Calculated properties

1. (11-20)-oriented NaBeAs surface (#194), film thickness 5.7 Å: LAK ionization potential (IP) 4.7 eV
2. (10-11)-oriented hcp elemental rhodium surface (#194), film thickness 4.2 Å: optB88-vdW vacuum work function 5.0 eV [experiment: Rh (phase not stated): work function 4.8 eV (value at 0 K, vacuum thermionic emission)]
3. ordered TiS0.5TeSe0.5, 2D slab: LDA mean nearest-neighbour distance 2.527 angstrom, thickness t measured between outermost atomic centres 3.690 angstrom, lattice parameter a 6.853 angstrom, average nearest-neighbor distance around Se (CN = 3) 2.511 angstrom, average nearest-neighbor distance around Te (CN = 3) 2.726 angstrom
4. (110)-oriented alpha′-CoFe surface, film thickness 11.9 Å: r2SCAN vacuum work function 4.9 eV
5. Sc3In2GaN6 (#5): PBE (remark: doubtful) hole conductivity effective mass (directional harmonic mean) 0.816 m_0
6. Nb2AsP (Pc), (010) surface, 4.8 Å film: PBEsol mean nearest-neighbour distance 2.509 angstrom, geometric slab thickness excluding atomic radii 4.028 angstrom, shortest interatomic distance d_min 2.433 angstrom
7. WSSe (#164): r²SCAN+D3(BJ) lattice parameter a 3.233 angstrom, c-axis length 12.75 angstrom
8. Ru2CoAl3 (#65): PBEsol (remark: without LO-TO splitting) highest Γ-point phonon frequency 387 1/cm
9. SrCu2S2 (#139), N substituting for S (N_S), sublattice concentration 1/10: SevenNet-l3i5 (machine-learned potential) energy of substitution 2.6 eV
10. TiTaC2 (#166), N substituting for C (N_C), sublattice concentration 1/14: r2SCAN density of electronic states g(E) within roughly 0.4 eV on either side of the Fermi level 0.291 states/eV per atom
11. TaWSe4 (#12): MACE-MPA-0 (machine-learned potential) (remark: doubtful: it includes the strain energy of another functional's geometry) formation energy from the elements -0.7 eV atom⁻¹
12. LaIrSi3 (I4mm), (100) surface, 8.6 Å film: PBEsol+SOC vacuum work function 4.1 eV
13. WReSe4 (#8): PBE+SOC density of electronic states g(E) within roughly 0.2 eV on either side of the Fermi level 0.386 states/eV per atom
14. PtNiCuAl3 (R3m), Zn substituting for Al (next to 3 Al, 3 Cu, 3 Ni and 1 Pt), 1 in 12: rev-vdW-DF2 density of electronic states g(E) within roughly 0.4 eV on either side of the Fermi level 0.513 states/eV per atom
15. (001)-oriented LaNiSi2 surface (#63), film thickness 8.2 Å: PET-OMat-S (machine-learned potential) surface energy γ 1.3 J/m²
16. HfSeTe, P substituting for Se (P_Se) in a sheet, sublattice concentration 1/12: MACE-MPA-0 (machine-learned potential) energy of substitution 1.2 eV